Calculated properties

Calculations on the cubic TiAuCuIn(110) surface (F$\bar{4}$3m) (6.8 Å film) with PBEsol yield a calculated band gap of 0.00 eV. With HISS, we obtain for an ultrathin sheet of monoclinic ZrICl (C2/m) (2 layers) a calculated band gap of 1.30 eV. Calculations on Be2Ge2PAs3 (C2) with PBEsol yield a calculated band gap of 0.54 eV. With vdW-DF-C09, we obtain for the tetragonal CsRbCaCl$_4$(100) surface (I4mm) (8.0 Å film) a calculated band gap of 4.73 eV.